DFT results

Compound; Space group; System; Theory; Remark; Result
CNTi2; P4/mmm; (1 1 0) face, 4.2 Å thick; DFT-LDA; -; E_vac − EF 3.7 eV
TiNbO4; Cmmm; (010) surface, 3.4 Å film; r2SCAN meta-GGA; doubtful: it includes the strain energy of another functional's geometry; surface energy per unit area 1.1 J/m^2